Computed values

- demicheleite-(I) (BiSI) [Pnma], neutral Bi-on-S antisite, 24-atom cell, from the pure elements: PBE+D3(BJ) ΔE$_f$ 2.1 eV
- 2H-Ag, neutral native Ag interstitial, under -0.75% of biaxial strain in the (0001) plane, 36-atom cell, from the pure elements: r²SCAN (remark: doubtful: it includes the strain energy of another functional's geometry) ΔE$_f$ 2.9 eV